DFT results

Sn substitution for Ni at the coincidence-lattice interface between NiAl(110) and O-terminated α-quartz SiO2(0001), Γ = 1/1.74 atoms/nm², 15:8 interface supercell, twisted by 30°, SiO2 lattice strained 2.9% and 0.8% by RPBE (remark: the same calculation in r2SCAN missed its lab check; an idealized interface, with no sites tried inside the SiO2; the partner has distorted; the conductor would break within itself first; the fracture surfaces are metastable; the bare oxygen-rich face may have a lower form) → solute-induced change in the work of separation per solute atom in the Rice-Wang model, solute on the NiAl side after fracture (negative = embrittling) -0.59 eV
Os2Al3 in No. 139, freestanding 1.76-nm-thick (110)-oriented thin film, 8-layer slab by DFT (r2SCAN) (remark: this method missed its lab check on elements' work functions) → WF 4.87 eV
an O vacancy with added 2 H near the interface of Al2O3 on 4H-SiC(0001), 0.8 Å into the amorphous Al2O3 from interface 1, the Si face, (0001), of 4H-SiC against Al2O3 by hybrid DFT (HSE06) (remark: one site in one model; shallow levels aren't counted) → thermodynamically stable charge state with EF at the 4H-SiC valence band maximum 2 e, stable defect charge in the n-type limit (EF = E_CBM) of 4H-SiC 0.00 e
clean wz-ZnO(10-10) surface, ordered monolayer of the amine C12H27N (R-NH2 → RNH2*, R = dodecyl) by optB88-vdW on rev-vdW-DF2 geometries (remark: this kind of calculation missed its lab check) → surface coverage that minimizes the energy per molecule (out of 2.98, 3.98 and 4.47) 2.98 molecules/nm²
rhombohedral LaAlO3 in R-3c, Rh on Al's site by r²SCAN with HSE06 band edges → zero-phonon line for electron capture in charge state +1 3.62 eV, lattice relaxation energy for electron capture by the +1 charge state 0.75 eV, mean energy of the phonons coupled to electron capture by a center of charge +1 75 meV, lower bound on the Huang–Rhys factor S for electron capture in charge state +1 10.0, classical activation energy for non-radiative electron capture by a centre of charge +1 2.76 eV, PL band width W(300 K) for electron capture by the +1 state 0.59 eV
2L CdCl2 with antiparallel AbC-AcB stacking order, stacking listed bottom to top, anions in uppercase by r²SCAN+rVV10 → interlayer separation measured between the facing planes of atoms 2.977 Å, frequency of the shearing vibration between rigid layers 16.8 1/cm, rigid-layer LBM frequency 32.0 1/cm
H-covered Ge(001)-2×1, with its top layer of Si, loss peak (mostly the Si-H stretch of SiH2 bonded to two Ge; the higher in wavenumber of 2 such) in the infrared difference spectrum (after less before, reacting groups only, field normal to the surface, 20 cm-1 line width) of the step H* + H* → H2(g) (with both atoms from the first of two neighbouring top atoms that aren't dimerised (SiH-H and SiH-H); each site atom also has an outer H), 2.6 nm² cell by r²SCAN+rVV10 (remark: not checked against measurements; the product may have lower forms) → decrease in IR intensity per cell (single-line equivalent, matched by peak height) 18 km/mol
4H-silicon carbide in No. 186, H_i–O_C center, C k-site, spin moment 0 μB at q = +1, 1 μB at q = 0, not the ground-state structure at q = +1 but a metastable one by DFT (r2SCAN) (remark: from an extrapolated curve; such values missed their lab check) → reorganisation energy λ for q = 0, starting at the q = +1 equilibrium geometry 0.30 eV, Huang–Rhys factor S for relaxation in charge state 0 from the geometry of charge state +1 5.7
slab model of the orthorhombic Pca21 HfO2 (011) surface (free-standing, 8 cation layers), polarized along c, with NH2⁻ and H⁺ bound to the positive and negative surfaces respectively, each at a coverage of 1 per 37 Å² by one-shot HSE06 on r²SCAN+rVV10 orbitals and geometries (remark: not checked against measurements; the bare film is only metastable) → NH3 uptake energy of the bare film, normalised to the number of charge pairs placed on its faces (negative if favourable) -2.143 eV
amorphous InGaZnO4 with a surface OH density of 6.9 nm⁻², band of the symmetric C-H stretch of CH3 bonded to C (2 modes per cell) at the reacting site before the step O-H* + O-SiH2(NEt2)* → (O)2SiH2* + HNEt2 (earlier: SiH2(NEt2)2 binds at O-H and loses NEt2 as HNEt2), slab model with a cell area of 1.2 nm² by DFT-PBEsol (remark: one small patch, and a learned potential made the glass) → bond length averaged over the stretching bonds 1.103 Å
atomic H adsorbed on Mo(321) precovered with 1.8 PhEt per nm², 1.67 nm² cell, PhEt: ethylbenzene by rev-vdW-DF2 (remark: this method missed its lab check on clean surfaces) → E_form (ref. H2(g)) -0.74 eV
adsorbed Mo(HCl)(NH2)Cl4 on β-phase Mo2N(001) with a mixed Mo–N termination by rev-vdW-DF2 (remark: some starts fell apart, so it may be short-lived) → minimum adsorbate–surface N–Mo distance 2.16 Å
H at interstitial positions of the Σ5 (210)[001] symmetric tilt grain boundary in fcc Cu, one H per 0.14 nm² of grain boundary, 0 K tensile test along the boundary normal without Poisson contraction, 30-site bicrystal, smallest width 3.6 Å, boundary separation 12 Å, strain referenced to the pristine bicrystal length, tensile positive by DFT-PBEsol (remark: not fully relaxed) → normal stress at 15.75% strain 10.0 GPa, normal stress at 16.5% strain 11.6 GPa, normal stress at 30% strain 11.9 GPa
bare Ru(0001) surface, band of the antisymmetric deformation of CH3 bonded to Si (mixed with the antisymmetric deformation of CH3 bonded to Ru and Si; 2 modes per cell) at the reacting site before the step SiMe3* → SiMe2* + Me* (earlier: SiMe3(NMe2) dissociates at its bond to NMe2), slab model with a cell area of 1.0 nm² by r²SCAN+rVV10 (remark: such values missed their lab check in r2SCAN+rVV10) → lowest harmonic frequency in the band 1432 1/cm, ν̃_harm of the band's highest-wavenumber component 1442 1/cm
α-cristobalite SiO2(101) with 4.9 single silanols per nm², reaction O-H* + Si2Cl6 + NH3 → O-Si(SiCl3)Cl2* + NH3·HCl (first ligand exchange; SiCl3 = trichlorosilyl), 1.63 nm² cell by r²SCAN+rVV10 → highest occupied level of the slab relative to the vacuum level before the reaction -8.31 eV, slab LUMO energy relative to vacuum before the reaction step -1.60 eV
ordered Hf0.5Zr0.5O2 in No. 7, La_Zr–F_O center, polar orthorhombic phase, Hf and Zr in alternate (001) planes, charge -1, spin 1/2, on the O site with 1 Hf and 2 Zr at a mean 2.11 Å, about C1 symmetry, nucleus: F with 1 Zr at 2.17 Å, 1 Hf at 2.18 Å and 1 La at 2.45 Å, part of the defect, 2.17 Å from the atom with the most spin by hybrid DFT (HSE06) (remark: this charge is never the stable one; in a test radical the isotropic part was over 25% off the all-electron value) → principal fluorine-19 hyperfine coupling closest to zero -15.7 MHz, ¹⁹F hyperfine A-tensor eigenvalue with the second-largest absolute value 16.5 MHz, ¹⁹F hyperfine A-tensor eigenvalue with the largest absolute value -16.7 MHz, AFC^core(¹⁹F) -3.48 MHz
pristine Ir(111), surface Ir atom (bonded to 9 Ir, and to Si of the adsorbate; 0.1 Å above the adsorbate-free surface's top heavy atom) beside reacted SiH2(NHtBu)2 (split into C8H20N2Si (on Ir) and 2 × H (on Ir)), coverage 0.63 × 10¹⁴ cm⁻² by r²SCAN ΔSCF on r²SCAN+rVV10 geometries (remark: its lab check passed, but had no case like this; other products may be lower) → Ir 4f7/2 core-level binding energy (CLBE, Fermi-level reference, aligned to one measured peak) 60.43 eV, EB(Ir 4f7/2) − EB(substrate Ir 4f7/2) -0.38 eV, Ir 4f7/2 XPS shift due to initial-state effects, measured from the substrate's own peak -0.54 eV, final-state component of the Ir 4f7/2 CLS (referenced to the substrate line) 0.16 eV
ditungsten carbide in No. 162, Rh diffusion by exchange with a vacancy, substitutional on the W site, paired with a W vacancy, chemical potentials limited by the elemental phases or spontaneous vacancy formation, competing compounds neglected by PBEsol on r²SCAN geometries (remark: the same calculation in r2SCAN missed its lab check; diffusion in real samples may be far faster) → activation energy of diffusion with equilibrium vacancies, W-rich 4.51 eV, activation energy of diffusion with equilibrium vacancies, C-rich 4.41 eV
platinum dialuminide in No. 225, phosphorus trapped by the aluminum vacancy, 4 Pt and 6 Al around the P atom, energy to form the vacancy counted, P2 gas as the P source, removed Al placed in a pure Al reservoir by DFT (r2SCAN) (remark: not checked against measurements) → dissolution energy neglecting zero-point vibrations -0.07 eV, ZPE-corrected solution energy -0.05 eV
amorphous-phase ZnSnO3, reaction Zn-O + HCl → Zn-Cl + H-O of one molecule with one Zn-O bond, at one 2 Å bond picked for a low transition state and for a low product, with the attacked Zn bonded to 4 O, and the leaving O to 1 Zn and 2 Sn at angles of 102° and 117° to the bond by PBE0-D3(BJ) on r²SCAN+rVV10 geometries (remark: a learned potential made the glass; the molecule falls apart with no barrier) → calculated cell bandgap at the Γ point after the reaction 3.29 eV
reaction Rh(acac)(cod)* → Rh(cod)* + acac* on Rh(111) precovered with 5.1 O per nm², 1.57 nm² cell, acac: acetylacetonate, cod: 1,5-cyclooctadiene by RPBE//rev-vdW-DF2 (remark: DFT didn't follow the whole path; the reactant is unbound in this method, so this means little) → transition-state energy relative to the adsorbed reactant 0.07 eV
IrO2(110)/BaTiO3(001)/IrO2(110) capacitor (P4mm film, O-terminated electrodes) under short-circuit conditions, 11 cation planes thick, ending in BaO, rutile IrO2 strained to fit the film, single domain, polarity named as it started, planes counted from the interface that the polarization points away from by r²SCAN+rVV10 (remark: not checked against measurements; the film didn't stay uniform, so its phase and any polarization are only the starting ones; an interface reacted) → local cation–anion polar displacement normal to the interface at cation plane 7 0.09 Å, local cation–anion polar displacement normal to the interface at cation plane 8 0.09 Å, local cation–anion polar displacement normal to the interface at cation plane 9 0.12 Å, local cation–anion polar displacement normal to the interface at cation plane 10 0.05 Å, local cation–anion polar displacement normal to the interface at cation plane 11 -0.01 Å
T-phase (P4mm) PbZr0.5Ti0.5O3 (001) layer between two grounded Ni (001) contacts, 17 cation planes thick, ending in PbO, ordered alloy, fcc Ni strained to fit the film, single domain, planes counted from the interface that the polarization points away from by r²SCAN+rVV10 (remark: not checked against measurements; an interface reacted) → local cation–anion polar displacement normal to the interface at cation plane 13 0.48 Å, local cation–anion polar displacement normal to the interface at cation plane 14 0.36 Å, local cation–anion polar displacement normal to the interface at cation plane 15 0.46 Å, local cation–anion polar displacement normal to the interface at cation plane 16 0.37 Å, local cation–anion polar displacement normal to the interface at cation plane 17 0.39 Å
wurtzite GaN in P63mc, Be on Ga's site next to Mn on Ga's site, charge +1, spin 1, about Cs symmetry, nucleus: Ga with 4 N at 1.93 to 2.01 Å, 3.2 Å from the atom with the most spin, mean of 2 alike by hybrid DFT (HSE06) → ⁶⁹Ga nuclear quadrupole coupling eQV_zz/h 21.7 MHz, ηQ 0.21, net spin within the atom's Voronoi cell 0.007 electrons, s-projected spin magnetization within the atom's PAW sphere 0.003 electrons, PAW-sphere p spin population of the atom 0.006 electrons